Computed values

Ag<sub>10</sub>In<sub>3</sub>SnSb<sub>2</sub> [Pm], V<sub>In</sub><sup>0</sup> defect (next to 10 Ag and 2 Sb), 32-atom cell, from the pure elements / SevenNet-0 (machine-learned potential) / formation enthalpy 0.57 eV
Mg6CrMnO8 [P4/mmm], neutral O interstitial, 32-atom cell, from the pure elements / OFR2 (remark: doubtful: it includes the strain energy of another functional's geometry) / formation enthalpy 0.36 eV
Zr<sub>2</sub>O [P-31m], O<sub>i</sub><sup>0</sup> defect, 27-atom cell, Zr-rich / PBEsol / formation enthalpy 1.01 eV
Y<sub>5</sub>SnTe<sub>4</sub> [I4/m], Y<sub>Te</sub><sup>0</sup> defect, 30-atom cell, from the pure elements / HSE06 (remark: doubtful: it includes the strain energy of another functional's geometry) / formation enthalpy 5.62 eV
ZrMo3C2N2 [C2/m], neutral Mo-on-N antisite, 32-atom cell, from the pure elements / HSE06 (remark: doubtful: it includes the strain energy of another functional's geometry) / formation enthalpy 7.50 eV
HfFeB<sub>4</sub> [Cmmm], C<sub>i</sub><sup>0</sup> defect, 24-atom cell, from the pure elements / r2SCAN / formation enthalpy 5.10 eV
Ta<sub>3</sub>Nb<sub>2</sub>TiC<sub>6</sub> [P1], V<sub>Ta</sub><sup>0</sup> defect (site 2 of 3), 24-atom cell, from the pure elements / r2SCAN / formation enthalpy 4.80 eV
Zr<sub>3</sub>Ti<sub>3</sub>GeSi<sub>2</sub> [P31m], V<sub>Zr</sub><sup>0</sup> defect, 27-atom cell, from the pure elements / PET-MAD-S 1.6 (machine-learned potential) / formation enthalpy 4.10 eV
InAl<sub>4</sub>Sb<sub>5</sub> [I-4m2], Al<sub>Sb</sub><sup>0</sup> defect (site 3 of 3), 30-atom cell, from the pure elements / PBEsol (remark: doubtful) / formation enthalpy 2.58 eV
NbMo5 [C2/m], neutral Mo vacancy (site 3 of 3), 36-atom cell, Nb-rich / r2SCAN / formation enthalpy 3.66 eV
Ta7Mo [R-3m], neutral Ta vacancy (next to 3 Mo and 11 Ta), 32-atom cell, Mo-rich / PET-MAD-S 1.6 (machine-learned potential) / formation enthalpy 3.86 eV
Zn<sub>4</sub>Al<sub>3</sub> [P6<sub>3</sub>/m], Al<sub>Zn</sub><sup>0</sup> defect (next to 3 Al and 9 Zn), 28-atom cell, Al-rich / MS2 (remark: doubtful: it includes the strain energy of another functional's geometry) / formation enthalpy 0.15 eV
CaPdPtGe<sub>2</sub> [I-4m2], V<sub>Ca</sub><sup>0</sup> defect, 25-atom cell, from the pure elements / optB88-vdW / formation enthalpy 3.28 eV
BaBi<sub>4</sub>O<sub>6</sub>Cl<sub>2</sub> [I4/mmm], V<sub>Bi</sub><sup>0</sup> defect (site 1 of 2), 26-atom cell, from the pure elements / rVV10 / formation enthalpy 4.61 eV
MgHf<sub>4</sub>In<sub>5</sub> [P4/mmm], O<sub>i</sub><sup>0</sup> defect, 40-atom cell, from the pure elements / SevenNet-0 (machine-learned potential) / formation enthalpy -3.01 eV
Cd<sub>5</sub>S<sub>2</sub>Te<sub>3</sub> [Imm2], V<sub>Cd</sub><sup>0</sup> defect (next to 4 Te), 30-atom cell, from the pure elements / r2SCAN+SOC (remark: doubtful: it includes the strain energy of another functional's geometry) / formation enthalpy 2.68 eV
SrYAgSe<sub>3</sub> [C2/m], V<sub>Ag</sub><sup>0</sup> defect, 36-atom cell, from the pure elements / rMS-RPBEl (remark: doubtful: it includes the strain energy of another functional's geometry) / formation enthalpy 0.35 eV
Sc2Pd2Ag [P4/mbm], neutral Sc-on-Ag antisite, 30-atom cell, from the pure elements / PBEsol / formation enthalpy -0.43 eV
Cu<sub>2</sub>NiSnO<sub>4</sub> [P2/m], O<sub>i</sub><sup>0</sup> defect, 32-atom cell, from the pure elements / r2SCAN+rVV10 / formation enthalpy -0.70 eV
Mn<sub>2</sub>CoNi<sub>5</sub> [P4/mmm], V<sub>Mn</sub><sup>0</sup> defect (next to 12 Ni), 32-atom cell, from the pure elements / SevenNet-0 (machine-learned potential) / formation enthalpy 1.64 eV
Cd<sub>7</sub>HgS<sub>7</sub>Se [R3m], Se<sub>S</sub><sup>0</sup> defect (site 3 of 7), 48-atom cell, from the pure elements / r2SCAN / formation enthalpy 0.15 eV
TiWRu<sub>3</sub>Co<sub>3</sub> [P4mm], V<sub>Co</sub><sup>0</sup> defect (next to 4 Co, 4 Ru and 4 W), 32-atom cell, from the pure elements / r2SCAN / formation enthalpy 2.06 eV
WV3SeTe7 [R3m], neutral Se-on-Te antisite (site 7 of 7), 36-atom cell, from the pure elements / SOGGA (remark: doubtful: it includes the strain energy of another functional's geometry) / formation enthalpy -0.46 eV
Zr8N2O [C2/m], neutral Zr vacancy (3-fold site), 33-atom cell, from the pure elements / PBEsol / formation enthalpy 4.43 eV